DFT results

[PBEsol] Ba2Au2In in Immm, no. 71 (remark: without LO-TO splitting): maximum zone-center phonon frequency (no LO-TO splitting) = 106 cm⁻¹
[r2SCANh] CaMgC2N4 in P2/m (remark: doubtful: it includes the strain energy of another functional's geometry): ΔH_mix relative to MgCN2 (R-3m) and CaCN2 (R-3m) = 31.16 meV atom⁻¹